Computed values

ordered Hg0.2Zn0.8Te (#160); r2SCAN; hole mass (harmonic mean over directions): 0.236 m_e
pyrochlore Sc2Si2O7, sheared by +2.25% between the [001] and [110] axes; PBEsol (remark: doubtful); hole mass (harmonic mean over directions): 1.366 m_e